Computed values

At the PBEsol, with independent particles level, YBeSi (P6_3/mmc) (gap: HSE06, wavelength: 365, period: 100, width: 30, height: 150) shows a Re(ñ) of the film at 365 nm of 2.79 and an imaginary refractive index k of the film at 365 nm of 1.76. At the PBEsol with the gap of HSE06, with independent particles level, half-Heusler ZrPtSn (gap: HSE06, wavelength: 365, period: 100, width: 30, height: 150) shows a Re(ñ) of the film at 365 nm of 4.05 and an imaginary refractive index k of the film at 365 nm of 3.76.